Formula, Symmetry, System, Theory, Ionization energy [eV]
Cs2TeCl6, Fm-3m, "(111) surface, 11.6 Å film", DFT-LDA, 6.23
As2Te3, -, 2D form, DFT (PBEsol), 4.48